DFT results

DFT (r2SCAN) predicts that Mg4RhPtIn2 (No. 187) has an ε_1 at 633 nm of -2.1 and an ε_2 at 633 nm of 16.
DFT (r2SCAN) gives La2Ir3CuSb4 (P-4m2) an ε_1 at 633 nm of 3.1 and an ε_2 at 633 nm of 11.
DFT (r2SCAN) gives Ni8Sn (No. 139) an ε_1 at 633 nm of -12 and an ε_2 at 633 nm of 19.
DFT (r2SCAN) gives SrPtIn5 (P4/mmm) an ε_1 at 633 nm of -17 and an ε_2 at 633 nm of 23.
DFT (r2SCAN) predicts that Sc2PtIn8 (No. 123) has an ε_1 at 633 nm of -8.0 and an ε_2 at 633 nm of 28.
DFT (r2SCAN) predicts that Sr2Zn4InGa3 (No. 115) has an ε_1 at 633 nm of -2.2 and an ε_2 at 633 nm of 15.
DFT (r2SCAN) predicts that CaPd3Pt2 (No. 191) has an ε_1 at 633 nm of -10 and an ε_2 at 633 nm of 20.
DFT (r2SCAN) gives BaCaSi2 (Amm2) an ε_1 at 633 nm of 11 and an ε_2 at 633 nm of 10.
DFT (r2SCAN) gives NiPdPt (No. 63) an ε_1 at 633 nm of -15 and an ε_2 at 633 nm of 23.
DFT (r2SCAN) predicts that La3AuAl3 (C2/m) has an ε_1 at 633 nm of -0.89 and an ε_2 at 633 nm of 21.
DFT (r2SCAN) predicts that LaPtCu2 (R3m) has an ε_1 at 633 nm of -6.4 and an ε_2 at 633 nm of 19.
DFT (r2SCAN) predicts that Sc3FeZn2 (No. 123) has an ε_1 at 633 nm of 2.5 and an ε_2 at 633 nm of 11.
DFT (r2SCAN) gives LaZn (Pnma) an ε_1 at 633 nm of -7.4 and an ε_2 at 633 nm of 29.
DFT (r2SCAN) gives ScAu2Zn (P4/mmm) an ε_1 at 633 nm of -5.3 and an ε_2 at 633 nm of 11.
DFT (r2SCAN) predicts that Ba2LaAg2TaO8 (No. 123) has an ε_1 at 633 nm of 1.9 and an ε_2 at 633 nm of 1.2.
DFT (r2SCAN) gives La2Sc2As2O (No. 139) an ε_1 at 633 nm of -1.7 and an ε_2 at 633 nm of 6.6.
DFT (r2SCAN) gives SrRuSi3 (I4mm) an ε_1 at 633 nm of -9.4 and an ε_2 at 633 nm of 16.
DFT (r2SCAN) gives BaPd3Sn (No. 74) an ε_1 at 633 nm of 1.5 and an ε_2 at 633 nm of 15.
DFT (r2SCAN) predicts that Nb5H4 (No. 87) has an ε_1 at 633 nm of 1.9 and an ε_2 at 633 nm of 23.
DFT (r2SCAN) predicts that BaNi2Ga (R-3m) has an ε_1 at 633 nm of -1.5 and an ε_2 at 633 nm of 12.
DFT (r2SCAN) gives VRuRh6 (No. 123) an ε_1 at 633 nm of -26 and an ε_2 at 633 nm of 51.
r²SCAN+rVV10 predicts that LuHCl (No. 166) has an ε_1 at 633 nm of 7.1 and an ε_2 at 633 nm of 4.0.
DFT (r2SCAN) predicts that Ba2ZnGa3Al4 (P-4m2) has an ε_1 at 633 nm of 7.1 and an ε_2 at 633 nm of 29.
DFT (r2SCAN) gives FeNi2Ir (P4/mmm) an ε_1 at 633 nm of -7.2 and an ε_2 at 633 nm of 36.
DFT (r2SCAN) predicts that BaPtAg (No. 187) has an ε_1 at 633 nm of 3.9 and an ε_2 at 633 nm of 10.
DFT (r2SCAN) gives Hf4ZrMo (No. 12) an ε_1 at 633 nm of 0.54 and an ε_2 at 633 nm of 16.
DFT (r2SCAN) gives LaCu2 (No. 141) an ε_1 at 633 nm of -13 and an ε_2 at 633 nm of 15.
DFT (r2SCAN) predicts that NbIr3 (No. 194) has an ε_1 at 633 nm of 20 and an ε_2 at 633 nm of 30.
r²SCAN+rVV10 gives AgBi2Se4 (C2/m) an ε_1 at 633 nm of 12 and an ε_2 at 633 nm of 6.6.
r²SCAN+rVV10 gives Sr2Au4SnSb3 (No. 115) an ε_1 at 633 nm of 5.6 and an ε_2 at 633 nm of 17.
DFT (r2SCAN) gives LaRh2GaP (No. 129) an ε_1 at 633 nm of 0.15 and an ε_2 at 633 nm of 13.
DFT (r2SCAN) gives RhPt2Cu (P4/mmm) an ε_1 at 633 nm of -19 and an ε_2 at 633 nm of 22.